First-principles data

## Cu7Ge2 (P-62m), element: Cu
r2SCAN results
avg. screening shift (Cu 2p3/2): 0.10 eV